Calculated properties

## Rh2O3(III)-type In2O3, -1.5% isotropic strain within the (001) plane
DFT (PBE) results
energy relative to the unstrained cell: 4.324 meV/atom
mean in-plane stress, positive in tension: -3.360 GPa

## TiMoCoAl in Pmmm, No. 47
EAM (force field) results
remark: doubtful: it relaxed to a cell whose proportions differ from the given one's by over 8%; without LO-TO splitting
top optical phonon: 303 cm⁻¹